We ran collision-limit rate theory on r²SCAN-D4//ωB97X-D3(BJ) on the gas-phase reaction between MoO2I2 and SiH3 yielding MoO2I and SiH3I by abstraction (remark: not checked against measurements; no saddle was found, and the real rate may be far lower) and found that its log10 of an upper bound on the rate constant in cm³ molecule⁻¹ s⁻¹ (100 °C, high-pressure limit) is -9.4, its log10 of an upper bound on the rate constant in cm³ molecule⁻¹ s⁻¹ (200 °C, high-pressure limit) is -9.4, its log10 of an upper bound on the rate constant in cm³ molecule⁻¹ s⁻¹ (300 °C, high-pressure limit) is -9.3 and its log10 of an upper bound on the rate constant in cm³ molecule⁻¹ s⁻¹ (400 °C, high-pressure limit) is -9.3.

We ran ωB97M-V without VV10//ωB97X-D3(BJ) on gaseous Si(iPr)F2 (name: difluoro(isopropyl)silicon) and found that its dipole moment is 2.38 D.

When the surface reaction CH3CHOH_ads → CH2CHOH_ads + H_ads on single-crystal Ru(0001) is calculated with harmonic transition-state theory on RPBE//rev-vdW-DF2, the log10 of the forward rate constant in s⁻¹ (200 °C) is 7.9, the log10 of the forward rate constant in s⁻¹ (300 °C) is 8.8, the log10 of the forward rate constant in s⁻¹ (400 °C) is 9.5 and the log10 of the backward rate constant in s⁻¹ (300 °C, per site at unit coverages) is 6.4.

When HfO2:Ba (Pca2₁, 3.12% cation-site substitution, 1.56% of O sites vacant for charge balance) ((111) film, -2% biaxial strain, Hf31BaO63 SQS cell, homogeneous polarization switching with polar and spacer layers interchanged) is calculated with r2SCAN (remark: the same calculation in r2SCAN+rVV10 missed its lab check; real films switch at far lower fields), the intrinsic coercive field from the path's steepest slope (forward) is 17.8 MV/cm and the intrinsic coercive field from the path's steepest slope (backward) is 10.4 MV/cm.

When a surface O atom (bonded to 3 Hf; 3.9 Å below the adsorbate-free surface's top heavy atom) beside intact adsorbed TaCl5 on amorphous HfO2 with 6.7 OH groups/nm² (θ = 0.84 nm⁻²) is calculated with PBEsol ΔSCF on r²SCAN+rVV10 geometries (remark: its lab check passed, but had no case like this; one small patch, and a learned potential made the glass; a bond of the surface opens), the core-level O 1s binding energy (from the vacuum level of the adsorbate-free surface, calibrated to one measured line) is 534.35 eV and the core-level O 1s binding-energy shift (relative to the substrate's own line) is -0.17 eV.

When Nb on Zn's site in ZnInGaO4 in R3m (ordered model, charge +3, no free-carrier scattering, 1e20 defects/cm³) is calculated with PBEsol (partly with r²SCAN force constants) + T-matrix and Boltzmann transport (remark: the same calculation in r2SCAN missed its lab check on dopants that give free carriers; the real, disordered material conducts heat much less well), the mean phonon-defect scattering rate from the mass change alone (0.5 THz) is 0.0010 ns⁻¹, the mean phonon-defect scattering rate from the mass change alone (1 THz) is 0.018 ns⁻¹, the mean phonon-defect scattering rate from the mass change alone (1.5 THz) is 0.11 ns⁻¹, the mean phonon-defect scattering rate from the mass change alone (2 THz) is 0.66 ns⁻¹, the mean phonon-defect scattering rate from the mass change alone (3 THz) is 12 ns⁻¹ and the mean phonon-defect scattering rate from the mass change alone (4 THz) is 17 ns⁻¹.

We ran r2SCAN on GaAs (F-43m) with Se on 1.56% of the As sites (3.4×10²⁰ cm⁻³) (periodic array of neutral dopants, at the undoped r2SCAN lattice, no spin-orbit coupling) (remark: the same calculation in HSE06 missed its lab check) and found that its calculated change in the band gap on doping (between the host-like band edges) is -0.029 eV.

We ran rev-vdW-DF2//r²SCAN+rVV10 on the etch step *AsH + HF(g) → F (on 1 Ga) + *AsH-H (HF splitting its H-F bond) on GaAs(110), with one OH on each top Ga and one H on each top As (1.35 nm² supercell) (remark: not checked against measurements; the surface is metastable, as it has a lower form) and found that its adsorption energy before reaction (negative if bound) is -0.84 eV and its reaction energy (from the separated reactants to the product) is 0.09 eV.